At the LAK level, a sheet of TaSe2H [R3m] (2 layers) shows an ionization potential of 6.0 eV.
At the DFT-HSE06 level, Sc$_4$FeAl$_3$ [P4/mmm] shows a density of states within about 0.2 eV of the Fermi level of 0.241 states/eV per atom.
At the DFT-PBEsol level, a substitutional C impurity at the N site (C$_{\mathrm{N}}$) in W$_3$Ni$_2$N [P4$_1$32] (1-in-4 replacement) shows a substitution energy of 1.0 eV.
At the PET-OMat-S (machine-learned potential) level, rock-salt YSb [Fm$\bar{3}$m] shows a longitudinal speed of sound in a polycrystal of 4.164 km/s, a transverse speed of sound in a polycrystal of 2.309 km/s and an elastic Debye temperature of 246.8 K.
At the PBEsol+DMFT level, a substitutional Na impurity at the Ni site (Na$_{\mathrm{Ni}}$) in Ni$_2$B [I4/mcm] (1-in-16 replacement) shows a largest lasting moment of a d shell in the paramagnet of 0.084 μB and a largest instantaneous moment of a d shell of 1.041 μB.
According to r2SCAN+D3(BJ)-ATM, a 2D slab of PdSnSe$_3$ [P2$_1$/m] (thickness of 2 layers) has a computed band gap of 0.0 eV.
According to r2SCAN+SOC, the (110) surface of NbIr$_4$Al$_5$ [P4/mmm] (d$_{slab}$ = 6.3 Å) (remark: doubtful: it includes the strain energy of another functional's geometry) has a surface energy of 2.2 J/m2.
According to DFT (LDA), a neutral Cr interstitial in CrAlSe3 [Cmc21] (30-atom cell) has a net spin moment of the cell of 24 μB and a largest spin moment on one atom of 4.105 μB.
At the DFT (LDA) level, SrPtIn [P$\bar{6}$2m] (remark: doubtful: it includes the strain energy of another functional's geometry) shows a formation energy of -0.8 eV/atom.
According to DFT-HSE06, the (010) surface of Sc$_3$NiZn$_2$ [Cmmm] (d$_{slab}$ = 6.9 Å) (remark: doubtful: it includes the strain energy of another functional's geometry) has a surface energy of 1.5 J/m2.
At the DFT-HSE06 level, Nb$_2$MnPd [P4/mmm] shows a density of states within about 0.2 eV of the Fermi level of 0.313 states/eV per atom and a mean Fermi velocity of 6.012 10⁵ m/s.
According to DFT-r2SCAN, the (110) surface of TiMo$_3$ [Fm$\bar{3}$m] (d$_{slab}$ = 11.0 Å) has a work function of 4.5 eV.
At the r2SCAN-L level, a substitutional Y impurity at the Zr site (Y$_{\mathrm{Zr}}$) in ZrMoAl$_6$ [P4/mmm] (1-in-4 replacement) shows a density of states within about 0.4 eV of the Fermi level of 0.373 states/eV per atom.
At the DFT (LDA) level, VAlO$_3$ [P2$_1$/m] (remark: not the ground state; doubtful: it includes the strain energy of another functional's geometry) shows a formation energy of -2.8 eV/atom.
According to r2SCAN+D3(BJ), Sb$_3$SeS$_2$ [P1] (remark: doubtful) has a density of states within about 0.4 eV of the Fermi level of 0.120 states/eV per atom.
According to DFT-PBEsol, a thin film exposing the (001) face of Co$_2$Pt (~11 Å thick) has a lattice constant a of 3.647 Å, a lattice constant b of 3.647 Å, a mean distance to the nearest neighbour of 2.488 Å and a height between the outermost atoms of 9.040 Å.
According to N12, the (100) surface of H2MnOCl2 [Pnma] (13.3 Å film) has an ionization potential of 5.4 eV.
At the DFT-PBEsol level, Mn2IrAl [F-43m] (remark: doubtful) shows a computed band gap of 0.0 eV.
According to DFT-PBEsol, CaRu$_4$Sn$_6$ [I$\bar{4}$2m] has a volume of 21 Å³/atom.
According to DFT-PBEsol, the (001) surface of ordered K$_{0.5}$Na$_{0.5}$RuO$_3$ [C2/c] (d$_{slab}$ = 3.4 Å) (remark: not the ground state; doubtful: the cells may be in different spin or electronic states, so their differences needn't come from the stated change) has an ionization potential of 4.1 eV.
According to DFT-r2SCAN, the (11$\bar{2}$0) surface of RbErO$_2$ [R$\bar{3}$m] (d$_{slab}$ = 3.4 Å) (remark: doubtful: the cell isn't fully relaxed) has an electron affinity of 1.2 eV.
At the DFT-PBEsol level, a substitutional Ga impurity at the Hg site (Ga$_{\mathrm{Hg}}$) in HgPo [P3$_1$21] (1-in-12 replacement) shows a substitution energy of 0.1 eV.
At the optPBE-vdW level, ordered In$_{0.1}$Ga$_{0.1}$Al$_{0.8}$As$_{0.8}$Sb$_{0.2}$ [Pm] shows a volume of 26 Å³/atom.
At the DFT-PBEsol level, the (100) surface of Ba$_6$CaMg [I4/mmm] (d$_{slab}$ = 15.9 Å) shows a mean distance to the nearest neighbour of 3.854 Å, a distance between the film's outermost nuclei of 13.34 Å and a shortest distance between two atoms of 3.530 Å.